Simulation summary

Crystal & System & Method & Remark & Result \\
\hline
Dy(10-10)/trigonal La$_{2}$O$_{3}$(01-11) stack & - & r²SCAN+rVV10 & - & minimum atom–atom distance between film and substrate 2.16 angstrom; interfacial dipole 1.85 eV \\
Co3Mg on amorphous ZrO2 & - & r²SCAN & a learned potential made the glass & work function Φ of the detached electrode 3.495 eV; work of separation with slabs frozen at the interface geometry 2.445 J/m^2 \\
TiRu on GaP(100) & - & r²SCAN with HSE06 band edges & this method failed its lab check & Schottky barrier Φ$_{n}$ 0.96 eV; Schottky barrier Φ$_{p}$ 1.28 eV \\
B-doped TiN(111)/4H-SiC(0001) interface (B on Si site) & 3.05·10¹⁴ at./cm² & r²SCAN & an idealized interface; this method failed its lab check on Si and Ge & energy cost of moving the impurity from the main interface site to an Si site deep inside the 4H polytype of SiC 0.42 eV; ΔE for Si-site substitution in atomic layer 5 of 4H-SiC, referenced to the main interface site 0.34 eV; energy relative to the main interface site for a dopant substituting for Si in the 3rd atomic layer of 4H-SiC 0.28 eV; Si-substitutional impurity energy in the first 4H-SiC atomic layer at the interface, with the main interface site as zero 0.00 eV \\
Ta$_{2}$Si on Si(100), with B segregated at the interface & - & r²SCAN & - & interfacial energy 1.39 J/m^2 \\
bilayer LaTe$_{2}$S & - & r²SCAN+rVV10 & this method failed a lab check: work of separation & work of adhesion (W$_{ad}$) 0.383 J/m^2 \\
RhO2 on ZnSe(110) & - & r²SCAN & - & interfacial energy -0.50 J/m^2 \\
tetragonal ZrO$_{2}$(101)/Pt(111) stack & - & r²SCAN+rVV10 & this method missed its lab check & film material's bulk static relative permittivity normal to the interface 49.9; electronic contribution to the film material's bulk dielectric constant along the normal 5.11 \\